DFT-HSE06 gives Rb3SbAs6 (R3) a calculated energy band gap of 2.0 eV. DFT-PBE gives Ti2VTe (P42/mmc) a calculated energy band gap of 0.0 eV. DFT-HSE06 gives BaPb₂(CO₃)₂F₂ (R-3m, no. 166) a calculated energy band gap of 5.4 eV. DFT-HSE06 predicts that InSnTe (P-3m1) has a calculated energy band gap of 0.5 eV. DD-r2SCANH with spin-orbit coupling predicts that Ra2TiPoO6 (Imm2) has a calculated energy band gap of 3.7 eV. DFT-r2SCAN predicts that GdZrH₄ (P4/mmm, no. 123) has a calculated energy band gap of 0.0 eV. r2SCANh gives K₂InH₂(BH₄) (P2₁/c, no. 14) a calculated energy band gap of 1.9 eV. DFT-HSE06 predicts that NaScW₂O₈ (C2/c, no. 15) has a calculated energy band gap of 4.7 eV.